Computed values

[RPBE] Ga dangling bond back-bonded to three N atoms near the Si3N4/GaN(1-100) interface, 0.7 Å into the GaN from interface 1, total charge 0, reaction: Ga• + H2 → Ga-H + H (remark: one path at one site in one model; a doubtful saddle; no saddle lies above both ends; not checked against measurements): TS energy referenced to the separated reactants, neutral dangling bond and gas-phase H2 = 2.27 eV
[RPBE] •Si≡C3 defect near the interface of SiO2 on polar-face 4H-SiC in model 2, 0.7 Å into the 4H-SiC from interface 1, the Si face, (0001), of 4H-SiC against SiO2, total charge 0, reaction: Si• + H2 → Si-H + H (remark: one path at one site in one model; no saddle lies above both ends; the same calculation in HSE06 missed its lab check): TS energy referenced to the separated reactants, neutral dangling bond and gas-phase H2 = 1.59 eV
[HISS] near-interface N dangling bond back-bonded to three Ga for Si3N4 on polar Al0.25Ga0.75N faces, 0.9 Å into the Al0.25Ga0.75N from interface 2, the N face, (000-1), of Al0.25Ga0.75N against Si3N4, total charge 0, reaction: N• + H2 → N-H + H (remark: one path at one site in one model; the released atom ends up bonded, not free; not checked against measurements): TS energy referenced to the separated reactants, neutral dangling bond and gas-phase H2 = 0.85 eV, final-state energy relative to the isolated neutral dangling bond and gas-phase H2 = -0.35 eV, E(separated products) − E(separated reactants) = -0.29 eV
[RPBE] Si dangling bond backed by two O and one Si near the SiO2/Si(111) interface, 1.4 Å into the amorphous SiO2 from interface 1, total charge 0, reaction: Si• + H2 → Si-H + H (remark: one path at one site in one model; the released atom ends up bonded, not free; an end point may not be fully relaxed; more than one step, with one saddle converged; the same calculation in HSE06 missed its lab check): TS energy referenced to the separated reactants, neutral dangling bond and gas-phase H2 = 0.83 eV